PET-OMat-S (machine-learned potential) predicts that CoPtAgAl in F4̄3m, No. 216 has a lowest Γ-point phonon frequency excluding acoustic modes (imaginary reported as negative) of 130.6 1/cm.
PBE gives Pb2GeSn in P3m1 a lowest Γ-point phonon frequency excluding acoustic modes (imaginary reported as negative) of 15.17 1/cm.